DFT results

crystal; space group; system; functional; remark; result
Ag₂HgSiS₄; I4̄2m; V_{S} center; hybrid DFT (HSE06); -; "(+2/0) CTL above the VBM 0.71 eV; (+2/0) CTL below the CBM 0.82 eV"
AgVO₃·H₂O; Pnma; C_{O} center, site 4c at 0.12 0.25 0.95; r²SCAN+rVV10 with HSE06 band edges; -; "(-1/-2) CTL above the VBM 2.46 eV; (-1/-2) CTL below the CBM 0.87 eV"
hafnium sulfide HfS₃; Cmcm; As_{S} center, site 8g at 0.2 0.91 0.25; r²SCAN+rVV10 with HSE06 band edges; -; "(+3/+2) CTL above the VBM 0.06 eV; (+3/+2) CTL below the CBM 1.73 eV; (+2/+1) CTL above the VBM 0.34 eV; (+2/+1) CTL below the CBM 1.45 eV; (+1/0) CTL above the VBM 0.80 eV; (+1/0) CTL below the CBM 0.99 eV"
MgCdSi₂P₄; I4̄; V_{Mg} center; DD-RSH-CAM; further charges may be stable; "(+4/+3) CTL above the VBM 0.39 eV; (+4/+3) CTL below the CBM 1.81 eV; (+3/0) CTL above the VBM 0.51 eV; (+3/0) CTL below the CBM 1.70 eV; (0/-1) CTL above the VBM 0.67 eV; (0/-1) CTL below the CBM 1.54 eV"
ordered In₀.₅Ga₁.₅O₃; P1̄; Mg_{Ga} center, site 2i at 0.42 0.69 0.82; r²SCAN with HSE06 band edges; -; "(0/-1) CTL above the VBM 1.30 eV; (0/-1) CTL below the CBM 2.46 eV"
NdB₃O₆; C2/c; Hᵢ center; DD-RSH-CAM; 4f levels left out; "(+1/-1) CTL above the VBM 5.22 eV; (+1/-1) CTL below the CBM 4.36 eV"
BiSb₃Se₆; P2₁/m; N_{Se} center, site 2e at 0.61 0.25 0.44; r²SCAN+rVV10 with HSE06 band edges; -; "(0/-1) CTL above the VBM 0.00 eV; (0/-1) CTL below the CBM 0.83 eV"
magnesium mercury sulfide Mg₂HgS₃; Fdd2; N_{S} center, site 16b at 0 0.25 0.37; hybrid DFT (HSE06); -; "(+3/+2) CTL above the VBM 0.25 eV; (+3/+2) CTL below the CBM 2.50 eV; (+2/+1) CTL above the VBM 0.69 eV; (+2/+1) CTL below the CBM 2.06 eV; (+1/-1) CTL above the VBM 0.93 eV; (+1/-1) CTL below the CBM 1.82 eV"